formula & space group & functional & valence-band DOS effective mass md* from HSE06 [m₀] \\
\hline
WAs2Te2 & P3m1 & HSE06 with spin-orbit coupling where it matters, at 300 K & 0.73 \\